DFT results

substitutional Ru on the Te site in freestanding 2H-MoTe2 monolayer / DFT-HSE06 / equilibrium charge state at midgap 0.00 e / maximum stable charge state 1 e / most negative thermodynamically stable charge -1 e
cluster of 6 Re atoms on Ta(110), unreacted with the surface / r2SCAN+rVV10 (remark: this method missed its lab check) / energy change on going from the flat-lying to the heaped or upright form 2.04 eV